First-principles data

| Compound | Space group | System | Functional | Remark | Result |
|---|---|---|---|---|---|
| Rb₂US₄ | I4/mmm, #139 | Zn interstitial | the study of a defect (r²SCAN+rVV10, against HSE06's band edges) | - | E_form (mid-gap Fermi level, growth conditions favoring the defect) 0.81 eV; interstitial formation energy at mid-gap (elemental reference) -1.01 eV |
| PbSnTe₂ | R3̄m, #166 | Fe interstitial | the study of a defect (r²SCAN+rVV10, against HSE06's band edges) | - | E_form (mid-gap Fermi level, growth conditions favoring the defect) 1.78 eV; interstitial formation energy at mid-gap (elemental reference) 1.78 eV |
| CaSn₃ | Pm3̄m, #221 | - | DFT (r2SCAN) | - | B0 50 GPa |
| SrAcRh | Pmmn | - | DFT (r2SCAN) | - | B0 22 GPa |
| Zn2TeO5 | C2/c | (100) surface | r²SCAN+rVV10 | - | electron affinity (semilocal DFT) 5.70 eV; E_vac − E_VBM (semilocal DFT) 7.64 eV |
| La₃Pt₂Zn₃ | Cmcm, #63 | neutral Zn vacancy defect | DFT (r2SCAN) | - | ΔM_tot per vacancy 0.00 μ_B |
| Ga₄V₂O₉ | C2/m, #12 | neutral vanadium vacancy defect, under vanadium-rich conditions | r²SCAN+U | - | E_form 5.84 eV |
| Cs₂NbSeBr₅ | I4mm, #107 | - | hybrid DFT (HSE06) | - | calculated band gap 2.19 eV |
| GdWO₄Br | P1̄, #2 | - | r²SCAN+U | the magnetic order is undecided | highest magnetic moment on any atom 6.87 μ_B; magnetic polarization J 0.00 T; ferromagnetic stabilization energy relative to the lowest competing magnetic order 0.0 meV per magnetic atom |
| TlHfF₅ | P2₁/c, #14 | - | DFT (r2SCAN) | - | B0 53 GPa |
| Co₂CrAl | Fm3̄m, #225 | (110) surface plane | DFT (r2SCAN) | - | γ_surf 2.63 J/m^2 |
| CaGeN2 | I-42d | (301) surface | DFT (r2SCAN) | - | γ_surf 1.66 J/m^2 |